Simulation summary

Crystal	Symmetry	System	Theory	Result
molybdenum(VI) oxide (MoO$_3$)	Pnna, #52	neutral oxygen vacancy (V$_\text{O}$) (next to 1 Mo), 32-atom supercell	r2SCAN	mean outward NN displacement Δr around the defect 0.400 Å; maximum host-atom displacement 0.740 Å
potassium mercury chloride K$_2$HgCl$_4$	C2/m, #12	(001) surface, 6.9 Å thick	LDA	calculated minimum direct band gap 3.065 eV
Ba4Sc3O10	I4/mmm	-	PBEsol	electronic DOS in a window of about ±0.4 eV centered on the Fermi energy 0.951 states/eV per atom
silver indium telluride AgIn$_5$Te$_8$	P$\bar{4}$2m, #111	arsenic substituting for tellurium (As$_\text{Te}$) (next to 3 In), substitution level 1/16	DSH	calculated occupied-unoccupied gap 0.000 eV; net spin magnetic moment per cell 1 μB; highest spin moment of any atom 0.182 μB